{"compound": "alpha-Al2O3", "space_group": "R-3c", "system": "La on Al's site next to interstitial Cu, charge +1, atom: Cu with 6 O at 2.02 to 2.12 Å and 2 Al at 2.17 to 2.26 Å, part of the defect", "method": "r2SCAN ΔSCF", "remark": "such values missed their lab check, which had only other elements", "Cu 2p core-level binding energy shift relative to substitutional Cu on the Al site in charge state -2 [eV]": 2.71, "Cu 2p initial-state CLS vs. Cu_Al (q = -2) [eV]": 2.64, "core-hole screening contribution to the Cu 2p binding-energy shift with respect to substitutional Cu_Al with charge -2 [eV]": 0.07}